Simulation summary

reaction Rh(EtCp)(chd)(g) + 9/4 (CH3)3CNH2(g) → Rh(s) + 79/8 C2H4(g) + 9/4 HCN(g), chd: 1,3-cyclohexadiene by ωB97M(2) with measured sublimation enthalpies (remark: the same calculation in ωB97M-V missed its lab check) → Δ_rH(298 K) 10.13 eV
the reaction MoOCl4(g) + 4/3 CH3OH(g) → Mo(s) + 1/3 CO2(g) + CO(g) + 4 HCl(g) + 2/3 H2O(g) by ωB97M-V with measured sublimation enthalpies (remark: this method missed its lab check) → Δ_rH(298 K) -0.04 eV
the reaction Ru(CH2CHCHCH2)(CO)3(g) + 4 (CH3)2NNH2(g) → Ru(s) + 4 CH3NCH2(g) + 4 HCN(g) + 3 CO(g) + 7 H2(g) by ωB97M-V with measured sublimation enthalpies (remark: this method missed its lab check) → Δ_rH(298 K) 6.32 eV
reaction 2 TaI5(g) + 11 Al(CH3)3(g) → Ta2Al(s) + 10 Al(CH3)2I(g) + 13 CH3(g) by ωB97M-V with measured sublimation enthalpies and rev-vdW-DF2's formation energy of the solid (remark: this method missed its lab check) → Δ_rH(298 K) 15.89 eV
the reaction Ta((CH3)3CN)(N(CH3)2)3(g) + 3 Al(CH3)3(g) → Al3Ta(s) + CH3C(CH2)CH3(g) + 3 CH3NCH2(g) + 5/4 C2H4(g) + HCN(g) + 3/2 H2(g) + 11/2 CH4(g) by CCSD(T) with measured sublimation enthalpies and rev-vdW-DF2's formation energy of the solid → Δ_rH(298 K) 3.30 eV
the reaction Ni(iPr-amd)2(g) + Si2H6(g) → NiSi2(s) + 2 CH3CH(CH3)NC(CH3)NC(CH3)CH3(g) + 4 H2(g), iPr-amd: N,N'-diisopropylacetamidinate by ωB97M-V with measured sublimation enthalpies and rev-vdW-DF2's formation energy of the solid (remark: this method missed its lab check) → Δ_rH(298 K) -0.95 eV
reaction Co(tmeda)Cl2(g) + 3 SiH2Cl2(g) → CoSi2(s) + tmeda(g) + SiCl2(g) + 6 HCl(g), tmeda: tetramethylethylenediamine by ωB97M-V with measured sublimation enthalpies and rev-vdW-DF2's formation energy of the solid (remark: this method missed its lab check) → Δ_rH(298 K) 4.27 eV
the reaction 2 Ir(CH2CHCH2)(CO)3(g) + 9 Al(CH3)3(g) → Ir2Al9(s) + 33/2 C2H2(g) + 6 CO(g) + 29 H2(g) by ωB97M-V with measured sublimation enthalpies and rev-vdW-DF2's formation energy of the solid (remark: this method missed its lab check) → Δ_rH(298 K) 42.97 eV